Simulation summary

When AgZnInTe3 (space group Cm) is calculated with LMBJ, the mean electron effective mass is 0.13 m_e.
When AgScSe2 (space group P3m1) (same cell size and shape as AgAlSe2) is calculated with r2SCAN meta-GGA, the mean electron effective mass is 0.62 m_e.
When C2H6Cl2STe (space group P21) is calculated with rVV10, the mean electron effective mass is 2.38 m_e.
When CaBr2 (space group R-3m) (same cell size and shape as SrBr2) is calculated with MS1, the mean electron effective mass is 0.41 m_e.
When rhombohedral BN (P = 4.5 GPa) is calculated with r2SCAN meta-GGA, the mean electron effective mass is 0.46 m_e.
We ran DFT-LDA on periclase (MgO) and found that its mean electron effective mass is 0.35 m_e.
When HfS3 (space group P21/m) (uniaxial [100] strain of -1.5%) is calculated with DFT-LDA, the mean electron effective mass is 0.59 m_e.
When chalcopyrite LiInTe2 is calculated with GLLB-SC, the mean electron effective mass is 0.25 m_e.
When SiC (space group P3m1) (+2% uniaxial strain along [1-100], other dimensions held) is calculated with GFN1-xTB (tight binding), the mean electron effective mass is 0.61 m_e. Measurements on unstrained SiC (α, P63mc) find an electron mass of 0.6 m_e (averaged effective mass).
We ran GLLB-SC on Ne (space group Im-3m) and found that its mean electron effective mass is 0.84 m_e. In the lab, Ne (solid, Fm-3m) shows an electron mass of 0.5 m_e (from Wannier series of methyl iodide impurity, impurity absorption spectra).
When CdHgZn2S4 (space group Aem2) is calculated with N12, the mean electron effective mass is 0.15 m_e.
We ran HSE06 hybrid DFT on wurtzite ZnO (space group P63mc) (-1.2% biaxial strain in the (10-10) plane) and found that its mean electron effective mass is 0.24 m_e. Measurements on unstrained ZnO (wurtzite, P63mc) find an electron mass of 0.24 m_e.
We ran DFT (PBEsol) on ordered Ba0.25Sr0.75O (space group Cmmm) (remark: doubtful) and found that its mean electron effective mass is 0.51 m_e.
When SbS2 (space group C2/m) (-3% biaxial strain in the (001) plane) is calculated with r2SCAN+D3(BJ), the mean electron effective mass is 0.35 m_e.
When BaAg2SiS3Se (space group Cmc21) is calculated with mBEEF, the mean electron effective mass is 0.25 m_e.
When C5FeO5 (space group C2/c) (P = 1.5 GPa) is calculated with r2SCAN+D3(BJ), the mean electron effective mass is 3.56 m_e.